Task: estimate the WC result for Sc2GaCu3O6 (space group C2/m, No. 12) (remark: doubtful: it includes the strain energy of another functional's geometry).
Answer: energy of mixing from ScCuO2 and GaCuO2 in the R-3m structure 26.77 meV/atom